| formula | space group | system | method | off-center displacement of Al [Å] |
|---|---|---|---|---|
| rhombohedral indium gallium zinc oxide | No. 160 | Al incorporated on the Ga sublattice, ordered structure, neutral charge state | r²SCAN | 0.01 |